* TiGeO4 (Pnc2): GGA-PBE E_mix (ref. GeO2 and TiO2, both Pbcn) 8.473 meV per atom